DFT results

We ran PBEsol+D3 on Li2CaGeO4 in I-42m (+1.5% (001) biaxial strain) and found that its energy relative to the unstrained structure is 2.677 meV atom⁻¹ and its mean in-plane stress (negative in compression) is 2.650 GPa.